Computed values

HfZr2Pt4Bi4 in No. 121 by HSE => calculated band-gap energy 0.63 eV
anti-CdI2-type Ti2O in P-3m1, +6.75% shear strain between [0001] and [1-100] by HSE => calculated band-gap energy 0.00 eV
RuCo3Ag in No. 160, P = 8 GPa by GGA-PBEsol => calculated band-gap energy 0.00 eV
Cr4ZrSe8 in No. 164, biaxial ε_∥ = +2.25%, (0001) plane by GGA-PBEsol => calculated band-gap energy 0.00 eV
In4AlP3As2 in No. 119 by HSE => calculated band-gap energy 1.43 eV
ScNi2Zn in P4/mmm, on the lattice of TiNi2Zn by MS0 => calculated band-gap energy 0.00 eV
L12-ordered CoPt3, uniaxial [001] strain of +1%, laterally clamped by LDA+SOC => calculated band-gap energy 0.00 eV
C14H4Te12 in No. 2, P = 3 GPa by r2SCAN+rVV10 => calculated band-gap energy 0.00 eV
Zn2InBi2 in No. 139 by DFT-LDA => calculated band-gap energy 0.00 eV
NaCd2InSe4 in I-42m by evGW@r2SCAN => calculated band-gap energy 2.31 eV
Ge2Ga2Se5 in No. 164 by HSE => calculated band-gap energy 0.00 eV
Al6Te7Se in No. 6, P = 2 GPa by vdW-DF-cx => calculated band-gap energy 0.00 eV